Calculated properties

Calculations on TaZn2 (space group Fd-3m) with SevenNet-l3i5 (machine-learned potential) yield a longitudinal speed of sound in a polycrystal of 4.344 km/s, a transverse speed of sound in a polycrystal of 2.182 km/s and an elastic Debye temperature of 295.3 K.

Calculations on GdCu2P2 (space group I4/mmm) with DFT-PBEsol yield a net magnetic moment of 1.38 μB/atom.

Calculations on WNbV2C3 (space group R3m) with MACE-MPA-0 (machine-learned potential) yield an elastic constant C44 of 99.85 GPa, a Poisson's ratio (Hill average) of 0.324, a longitudinal speed of sound in a polycrystal of 7.013 km/s, a transverse speed of sound in a polycrystal of 3.579 km/s and an elastic Debye temperature of 537.4 K.

With DFT (r2SCAN), we obtain for Zr2Cu3AgGe4 (space group C222) (in the Zr2Cu3AgSi4 lattice) a density of states within about 0.2 eV of the Fermi level of 0.258 states/eV per atom.

With PET-OMat-S (machine-learned potential), we obtain for Cd4ZnHgSe5Te (space group Cm) (-3% axial strain in the [001] direction) an energy relative to the unstrained cell of 3.216 meV/atom and a uniaxial stress, positive in tension of -1.121 GPa.

With vdW-DF2, we obtain for magnesium metaphosphate (MgP2O6) (space group P-31m) a shear modulus (Hill average) of 105.7 GPa, a Young's modulus (Hill average) of 259.8 GPa, an elastic constant C11 of 436.1 GPa, an elastic constant C12 of 134.6 GPa and an elastic constant C13 of 44.09 GPa.

Calculations on Zn3SSeTe (space group Imm2) with HSE06@PBE yield a computed band gap of 1.99 eV.

With OFR2, we obtain for Au8In2Bi (space group P-1) (+1.6% biaxial strain in the (100) plane) a density of states within about 0.4 eV of the Fermi level of 0.329 states/eV per atom.

Calculations on MgZr4N5 (space group Immm) (+3% (001) biaxial strain) with r²SCAN+SOC yield a density of states within about 0.2 eV of the Fermi level of 0.254 states/eV per atom, an energy relative to the unstrained cell of 32.60 meV/atom and a mean in-plane stress, positive in tension of 14.16 GPa.

With DFT (LDA), we obtain for Y2Pt4ZnGa3 (space group P-4m2) a computed band gap of 0.00 eV.

With hybrid DFT (HSE06), we obtain for Mg2Hg2SSe3 (space group R3m) (+1.5% axial strain in the [1-100] direction) a computed band gap of 0.89 eV.

With vdW-DF2, we obtain for CuAsN2 (space group I-42d) a shear modulus (Hill average) of 55.13 GPa, a Young's modulus (Hill average) of 142.0 GPa, an elastic constant C11 of 161.7 GPa, an elastic constant C12 of 90.68 GPa, an elastic constant C13 of 86.13 GPa and an elastic constant C33 of 156.4 GPa.

With DFT (LDA), we obtain for MnRh2Al4 (space group R-3m) a density of states within about 0.2 eV of the Fermi level of 0.371 states/eV per atom, a spin polarisation near the Fermi level of -21.55 % and a largest spin moment on one atom of 2.794 μB.

Calculations on Ru5Co3 (space group Im-3m) with DFT (r2SCAN) (remark: doubtful) yield a net magnetic moment of 1.80 μB/atom.

With rev-vdW-DF2, we obtain for HfPt2SSe5 (space group P3m1) a density of states within about 0.2 eV of the Fermi level of 0.094 states/eV per atom.

With OFR2, we obtain for TiV3SSe7 (space group Pm) (on the lattice of TiMo3SSe7) a net magnetic moment of 0.25 μB/atom.

With MS-PBEl, we obtain for ZrTiPd2 (space group P4/mmm) (-0.5% (001) biaxial strain) a volume of 16.9 Å³/atom.

With SOGGA, we obtain for kesterite copper zinc tin selenide (space group I-4) (+3% shear deformation between [100] and [001]) an energy relative to the unstrained cell of 2.181 meV/atom and a shear stress of 1.050 GPa.

With MGGAC, we obtain for RuCo3 (space group P4/mmm) (in the FeCo3 lattice) a net magnetic moment of 1.84 μB/atom.

Calculations on La3In2Ge4 (space group C2/m) with DFT (r2SCAN) yield a density of states within about 0.2 eV of the Fermi level of 0.431 states/eV per atom.

With DFT (r2SCAN), we obtain for Ti3SnO8 (space group P2) (-0.75% axial strain in the [100] direction) a hole mass (harmonic mean over directions) of 1.480 m_e, an energy relative to the unstrained cell of 0.392 meV/atom and a uniaxial stress, positive in tension of -1.412 GPa.

Calculations on BaRhPb3 (space group I4mm) with hybrid DFT (HSE06) yield a density of states within about 0.2 eV of the Fermi level of 0.384 states/eV per atom, a shear modulus (Hill average) of 23.75 GPa, a Young's modulus (Hill average) of 62.50 GPa, an elastic constant C11 of 98.87 GPa, an elastic constant C12 of 28.84 GPa and an elastic constant C13 of 41.59 GPa.

Calculations on C36H30O6 (space group P-1) with PBE0-1/3 yield a computed band gap of 2.80 eV.

Calculations on FePt2Mn (space group Pmmm) with PET-OMat-S (machine-learned potential) (remark: not the ground state; without LO-TO splitting) yield a highest zone-center phonon frequency of 236 cm-1.